First-principles data

compound  symmetry  system  functional  result
Al1 Ga3 N6 Sc2  Cmmm, #65  -  DD-PBE0  calculated direct gap Eg,dir 1.917 eV
delafossite CuAlO2  R-3m  +2% uniaxial strain along [0001], other dimensions held  AM05  calculated direct gap Eg,dir 2.503 eV
ScZnPO  P4/nmm  -  GGA-PBEsol  calculated direct gap Eg,dir 1.228 eV
Al2 B1 Ga1 P4  R3m, #160  -2.4% biaxial strain in the (0001) plane  HSE  calculated direct gap Eg,dir 2.005 eV
full-Heusler TiFe2Sn  -  +3.6% shear strain between [001] and [110]  HISS  calculated direct gap Eg,dir 2.113 eV; strain energy 9.004 meV/atom; stress in shear 6.176 GPa
pyrochlore Lu2Ti2O7  -  +1% uniaxial strain along [001]  DD-RSH-CAM  calculated direct gap Eg,dir 5.474 eV
Mg4 Se2 Sn1 Te3  R3m, #160  +1% biaxial strain in the (0001) plane  HISS+SOC  calculated direct gap Eg,dir 1.654 eV; strain energy 1.600 meV/atom; average in-plane stress (tensile positive) 1.010 GPa
ordered SnPbSTe0.5Se0.5  Pm, #6  +1.2% uniaxial strain along [100]  evGW0@r2SCAN  calculated direct gap Eg,dir 1.426 eV